Computed values

Within HSE06 on r2SCAN geometries, an O atom (neighbours Ga at 1.85 Å (which has 3 O), Ga at 1.87 Å (5 O), Zn at 1.90 Å (4 O); 2.91 Å from the defect) at interstitial H (charge -1; as H on metal; nearest metals Ga at 1.5 Å, In at 3.0 Å, Ga at 3.2 Å, Ga at 3.4 Å and Ga at 3.5 Å) in low-density amorphous InGaZnO4 (4.75 g/cm³) (remark: such values missed their lab check; a learned potential made the glass; usually not the lowest form at this charge) is found to have a nuclear quadrupole coupling constant C_Q of ¹⁷O of 6.36 MHz and a η (EFG) of 0.22.